Computed values

polar orthorhombic O2Zr(100), 5.3 Å thick film | optB88-vdW | IP: 7.33 eV
GaInO4Zn(11-20) in #160, 8.3 Å thick film | DFT (PBEsol) | IP: 6.12 eV
Mo3WS4Se4 in R3m, sheet, 2 layers | vdW-DF (remark: doubtful) | IP: 4.62 eV
GaInO3(0001) in #148, 18.8 Å thick film | DFT (PBE) | IP: 6.17 eV